DFT results

formula; space group; system; theory; remark; work function Φ [eV]
SrPbPI; R3m; freestanding sheet, 2-layer stack; rev-vdW-DF2; doubtful; 6.16
Sc2Pb; -; thin (10-10)-oriented layer, thickness of about 9 Å, with substitution of the outermost Sc by Y; PBEsol; -; 2.86